* zinc-blende AlP (F-43m, No. 216), +2% uniaxial strain along [001]: GFN1-xTB (tight binding) strain energy per atom 1.837 meV per atom, σ (uniaxial, tension positive) 1.374 GPa
* zinc-blende ZnS (F-43m), +2% biaxial strain in the (001) plane, other dimensions held: GGA-PBEsol strain energy per atom 7.304 meV per atom, mean in-plane normal stress in the tension-positive convention 3.163 GPa
* rock-salt LaP (Fm-3m, No. 225), +0.75% uniaxial strain along [001]: r²SCAN strain energy per atom 0.752 meV per atom, σ (uniaxial, tension positive) 1.139 GPa
* cubic Rb2Se, +1.5% biaxial strain in the (001) plane: MS2 strain energy per atom 1.327 meV per atom, mean in-plane normal stress in the tension-positive convention 0.423 GPa
* rhombohedral CdCl2 (R-3m, No. 166), +2.4% uniaxial strain along [11-20]: PBE+D4 strain energy per atom 1.810 meV per atom, σ (uniaxial, tension positive) 0.939 GPa
* wurtzite InN (P63mc), +4.5% biaxial strain in the (0001) plane, other dimensions held: PET-OMAD-S (machine-learned potential) strain energy per atom 54.41 meV per atom, mean in-plane normal stress in the tension-positive convention 11.26 GPa
* tetragonal InSc2N3 (I4/mmm, No. 139), +1.5% biaxial strain in the (001) plane: r²SCAN+rVV10 strain energy per atom 5.905 meV per atom, mean in-plane normal stress in the tension-positive convention 5.440 GPa
* 211 MAX phase AlTi2C, +1% biaxial strain in the (0001) plane: CHGNet 0.3.0 (machine-learned potential) strain energy per atom 1.771 meV per atom, mean in-plane normal stress in the tension-positive convention 1.886 GPa
* CaF2-type Ga2Pt, +2.25% shear strain between [110] and [001]: PET-OMat-S (machine-learned potential) strain energy per atom 0.643 meV per atom, τ 0.519 GPa
* hexagonal close-packed Ti, +1.6% biaxial strain in the (0001) plane, other dimensions held: MEAM (force field) strain energy per atom 6.726 meV per atom, mean in-plane normal stress in the tension-positive convention 3.679 GPa
* L12 Ag3Mg, -0.8% biaxial strain in the (001) plane: r²SCAN (remark: doubtful) strain energy per atom 0.434 meV per atom
* Hf2Ge (I4/mcm), +2.4% biaxial strain in the (001) plane, other dimensions held: GGA-PBE strain energy per atom 21.75 meV per atom, mean in-plane normal stress in the tension-positive convention 7.023 GPa
* ScInN2 (P4/mmm), +2.4% shear strain between [001] and [110]: GGA-PBE strain energy per atom 2.841 meV per atom, τ 3.056 GPa
* zinc-blende AlAs (F-43m), +1.5% biaxial strain in the (110) plane, other dimensions held: GFN1-xTB (tight binding) strain energy per atom 4.521 meV per atom, mean in-plane normal stress in the tension-positive convention 2.151 GPa
* zinc-blende Si0.5Ge0.5, -2.4% biaxial strain in the (001) plane, other dimensions held: PET-OMat-S (machine-learned potential) strain energy per atom 14.35 meV per atom, mean in-plane normal stress in the tension-positive convention -4.556 GPa
* rhombohedral Sb, +1% uniaxial strain along [1-100]: PBE+D3(BJ) strain energy per atom 0.485 meV per atom, σ (uniaxial, tension positive) 0.542 GPa
* 2H-SiC, +3% biaxial strain in the (0001) plane, other dimensions held: GGA-PBE strain energy per atom 31.50 meV per atom, mean in-plane normal stress in the tension-positive convention 15.57 GPa
* Nb (Im-3m), -2% uniaxial strain along [110]: PET-OMAD-S (machine-learned potential) strain energy per atom 1.207 meV per atom, σ (uniaxial, tension positive) -1.107 GPa
* Pt, +1.5% uniaxial strain along [110]: MEAM (force field) strain energy per atom 1.853 meV per atom, σ (uniaxial, tension positive) 2.545 GPa
* trigonal Al3NP2 (P3m1, No. 156), +1.6% biaxial strain in the (11-20) plane, other dimensions held: r²SCAN strain energy per atom 6.897 meV per atom, mean in-plane normal stress in the tension-positive convention 3.966 GPa
* layered LiCoO2 (R-3m), +2.4% biaxial strain in the (0001) plane, other dimensions held: GGA-PBEsol strain energy per atom 12.31 meV per atom, mean in-plane normal stress in the tension-positive convention 10.53 GPa
* PtS (P42/mmc), -2% biaxial strain in the (001) plane: GFN1-xTB (tight binding) (remark: doubtful: it relaxed to a cell whose proportions differ from the given one's by over 8%) strain energy per atom 4.217 meV per atom, mean in-plane normal stress in the tension-positive convention -1.813 GPa
* orthorhombic Ga (Cmce, No. 64), +1% uniaxial strain along [100], other dimensions held: GGA-PBEsol (remark: doubtful: the k-mesh, or the interpolation on it, may be too coarse) strain energy per atom 0.382 meV per atom, σ (uniaxial, tension positive) 0.797 GPa
* WC-type MoC, -1.5% uniaxial strain along [11-20]: PET-OMat-S (machine-learned potential) strain energy per atom 4.346 meV per atom, σ (uniaxial, tension positive) -8.759 GPa
* zinc-blende BeSe (F-43m, No. 216), +2.4% uniaxial strain along [110], other dimensions held: GGA-PBE strain energy per atom 4.663 meV per atom, σ (uniaxial, tension positive) 3.448 GPa
* rhombohedral ordered Ge0.5Si0.5C (R3m, No. 160), +2% biaxial strain in the (0001) plane: PET-OMAD-S+D3(BJ) (machine-learned potential) strain energy per atom 14.21 meV per atom, mean in-plane normal stress in the tension-positive convention 9.465 GPa
* tetragonal BaO2 (I4/mmm), +2.4% biaxial strain in the (001) plane: GGA-PBEsol strain energy per atom 9.162 meV per atom, mean in-plane normal stress in the tension-positive convention 3.856 GPa
* alpha-GeTe, -1% uniaxial strain along [1-100]: r²SCAN strain energy per atom 0.601 meV per atom, σ (uniaxial, tension positive) -0.685 GPa
* AlB2-type HfB2, -2.4% uniaxial strain along [0001]: PET-OMAD-S (machine-learned potential) strain energy per atom 5.782 meV per atom, σ (uniaxial, tension positive) -7.922 GPa
* hexagonal close-packed Li, +1.5% uniaxial strain along [0001]: r²SCAN (remark: doubtful: the k-mesh, or the interpolation on it, may be too coarse) strain energy per atom 0.248 meV per atom, σ (uniaxial, tension positive) 0.483 GPa
* β-cristobalite SiO2 (I-42d, No. 122), -3% biaxial strain in the (110) plane: non-SCC DFTB (tight binding) strain energy per atom 8.144 meV per atom, mean in-plane normal stress in the tension-positive convention -3.183 GPa
* cubic NiTiSi (F-43m, No. 216), +2.4% uniaxial strain along [001], other dimensions held: PET-OMat-S (machine-learned potential) strain energy per atom 6.578 meV per atom, σ (uniaxial, tension positive) 6.005 GPa